| compound | symmetry | system | method | remark | result |
|---|---|---|---|---|---|
| FeIr4 | R-3m | - | HSE03 | - | D(E) averaged from about 0.2 eV below to about 0.2 eV above EF 0.688 states/eV per atom; degree of spin polarisation around EF -8.33 %; maximum local spin moment 3.425 Bohr magnetons |
| ScInN | R-3m | - | rMS-RPBEl | - | D(E) averaged from about 0.2 eV below to about 0.2 eV above EF 0.286 states/eV per atom |
| LiSnAs | P6_3mc | - | WC | - | D(E) averaged from about 0.2 eV below to about 0.2 eV above EF 0.248 states/eV per atom |
| ordered PbGe0.5Si2.5 | P3m1 | at the lattice parameters of Sn2GeSi5 | HSE06 | - | D(E) averaged from about 0.2 eV below to about 0.2 eV above EF 0.094 states/eV per atom |
| Y3PtGa3Si2 | P-62m | - | HSEsol | - | D(E) averaged from about 0.2 eV below to about 0.2 eV above EF 0.345 states/eV per atom |
| Ca3GaO | Pm-3m | (001) plane strained biaxially by -1.6% | WC | - | D(E) averaged from about 0.2 eV below to about 0.2 eV above EF 0.708 states/eV per atom |
| VW4 | R-3m | - | vdW-DF | - | D(E) averaged from about 0.2 eV below to about 0.2 eV above EF 0.436 states/eV per atom |
| Pd3Sn | I4/mmm | on the lattice of Ni3Sn | PBEsol | - | D(E) averaged from about 0.2 eV below to about 0.2 eV above EF 0.257 states/eV per atom; Fermi-surface average of vF 9.807 10⁵ m/s; free-carrier plasma energy averaged over all directions 7.399 eV; ħω_p,ab 6.426 eV; c-axis Drude plasma frequency 9.037 eV; bulk resistivity × MFP, directional mean 9.143 10⁻¹⁶ Ω m² |
| MnHgSeTe | P3m1 | - | r2SCAN+rVV10 | not the ground state | D(E) averaged from about 0.2 eV below to about 0.2 eV above EF 0.029 states/eV per atom; degree of spin polarisation around EF 58.72 %; maximum local spin moment 4.465 Bohr magnetons |
| Hf4PtPd | P4/mmm | +1.2% [001] uniaxial strain | r2SCAN+SOC | - | D(E) averaged from about 0.2 eV below to about 0.2 eV above EF 0.558 states/eV per atom; total energy per atom referenced to zero strain 0.614 meV atom⁻¹; uniaxial tensile stress (negative in compression) 1.022 GPa |
| YBaCuFeO5 | P4mm | +2% [001] uniaxial strain | LDA | not the ground state | D(E) averaged from about 0.2 eV below to about 0.2 eV above EF 0.265 states/eV per atom; degree of spin polarisation around EF -25.79 %; maximum local spin moment 3.455 Bohr magnetons |
| TaNbWMo | P4mm | - | LDA | - | D(E) averaged from about 0.2 eV below to about 0.2 eV above EF 0.563 states/eV per atom; Fermi-surface average of vF 7.612 10⁵ m/s |
| LaZnAs | P6_3/mmc | - | LDA | - | D(E) averaged from about 0.2 eV below to about 0.2 eV above EF 0.291 states/eV per atom |
| HfTa2W3 | Cmm2 | - | LDA | - | D(E) averaged from about 0.2 eV below to about 0.2 eV above EF 0.884 states/eV per atom |
| ordered Hf1.5Zr0.5N | Amm2 | - | optB86b-vdW | - | D(E) averaged from about 0.2 eV below to about 0.2 eV above EF 0.429 states/eV per atom |
| TaVPt6 | Cmmm | - | HSE12s | - | D(E) averaged from about 0.2 eV below to about 0.2 eV above EF 0.366 states/eV per atom; degree of spin polarisation around EF 5.11 %; maximum local spin moment 1.994 Bohr magnetons |